DFT results

Compound, Symmetry, Theory, Result
PtTe2, P-3m1, rVV10, DOS within ~0.4 eV of EF 0.421 states/eV per atom; Γ-point frequency of the computational cell's topmost phonon branch 158.5 cm-1
In2STe2, I41md, DD-PBE0, theoretical minimum direct band gap 2.122 eV